Crystal, Space group, System, Functional, Result
BeHgCdS3, Imm2, -, HSE06, enthalpy of formation -0.65 eV/atom
GaAl₂Sb₃, "Imm2, no. 44", -, GW (G₀W₀@r2SCAN), theoretical band gap 1.54 eV
Ag₂Au₂SnPbO₄, "C2, no. 5", "biaxially strained by +1% in the (001) plane, cell otherwise fixed", PBEsol, theoretical lowest direct bandgap 0.728 eV
Mg₂AgAlTe₄, "I-42m, no. 121", -, PBEsol, incompressibility 42 GPa